Computed values

r²SCAN0 run on K2NiF4-type Ba2O4Zr finished: E_form = -3.42 eV per atom
r²SCAN run on tetragonal Co4Pt (space group I4/m) finished: E_form = -0.04 eV per atom
r²SCAN+rVV10 run on tetragonal Co4NdSn6 (space group I-42m) finished: E_form = -0.18 eV per atom
r²SCAN run on B3 MgS finished: E_form = -1.65 eV per atom [lab value: MgS (Fm-3m): formation enthalpy -346 kJ/mol (298.15 K)]
r²SCAN run on Y5Te7 (space group C2/m) finished: E_form = -1.68 eV per atom
r²SCAN run on rhombohedral Li4O12Si3Sn2 (space group R-3c) finished: E_form = -2.44 eV per atom
r²SCAN+rVV10 run on orthorhombic Bi2K3Tl3 (space group Cmcm) finished: E_form = -0.32 eV per atom
r²SCAN run on trigonal Hf2N2Ni (space group P-3m1) finished: E_form = -1.03 eV per atom
r²SCAN run on orthorhombic C6H5N3 (space group Pna21) finished: E_form = 0.01 eV per atom
r²SCAN run on half-Heusler IrMnSb finished: E_form = -0.39 eV per atom
r²SCAN+D4 run on tetragonal BiLaOS2 finished: E_form = -1.98 eV per atom
r²SCAN run on rhombohedral CeOSi (space group R-3m) finished: E_form = -2.25 eV per atom